| Formula | Space group | Method | Remark | Elastic Debye temperature [K] |
|---|---|---|---|---|
| ordered GeTe0.75S0.25 | R3m, No. 160 | MACE-MPA-0 (machine-learned potential) | - | 187.5 |
| ordered Sn0.5Si0.5O2 | C2, No. 5 | rigid-ion Morse (force field) | - | 295.8 |
| Ag3Au3In2 | Pmm2, No. 25 | PET-OMat-S (machine-learned potential) | doubtful: it relaxed to a cell whose proportions differ from the given one's by over 8% | 138.8 |
| Na8TeSeO10 | P1, No. 1 | MACE-MPA-0 (machine-learned potential) | - | 437.7 |
| SnSeS | Imma, No. 74 | PBE | - | 235.4 |
| Ga7P4Sb3 | R3, No. 146 | PET-OMAD-S (machine-learned potential) | - | 316.6 |
| ordered In0.5Ga0.25Al0.25Sb0.5As0.5 | Pmm2, No. 25 | PBEsol | doubtful | 246.2 |
| HfGe5N4O6 | Cm, No. 8 | MACE-MPA-0+D3(BJ) (machine-learned potential) | - | 489.5 |
| K2AgBi | Cmcm, No. 63 | PBE | - | 134.4 |
| ordered Mg0.5Cd0.5O | Pm, No. 6 | MACE-MPA-0 (machine-learned potential) | - | 339.7 |
| CuAgIn2Se4 | I-4, No. 82 | PBE | - | 198.1 |
| In2AlAs2Sb | Imm2, No. 44 | PBE | doubtful | 247.4 |
| TiHf2NbC4 | C2/m, No. 12 | PBEsol | - | 659.6 |
| CdZnNb2O7 | C2, No. 5 | PBE | - | 275.0 |
| ordered GaSb0.5P0.5 | P-4m2, No. 115 | PBEsol+D3 | - | 319.1 |
| NaAgPdH4 | I-4m2, No. 119 | SevenNet-0 (machine-learned potential) | - | 279.4 |